Computed values

Compound & System & Functional & Remark & Thermodynamic transition level ε(+4/+2) relative to the valence band maximum of amorphous In2O3 [eV] \\
\hline
O-deficient site (V_O) with added N close to the a-HfO2/a-In2O3 interface & 2.4 Å into the amorphous In2O3 from interface 1 & HSE06 hybrid DFT & one site in one model; the glass itself may hold the carrier; includes a wider rearrangement of the stack; this method missed its lab check & 1.91 \\